DFT results

formula & symmetry & functional & theoretical min. direct gap [eV] \\
\hline
YAl3N4 & R3m & DFT (r2SCAN) & 3.229 \\